Computed values

crystal & space group & case & functional & remark & density of states N(E) averaged over approximately E_F ± 0.4 eV [states/eV per atom] \\
\hline
Ba₂TaNbO₆ & No. 225 & In_Ta, 1 in 4 & r²SCAN & doubtful & 0.322 \\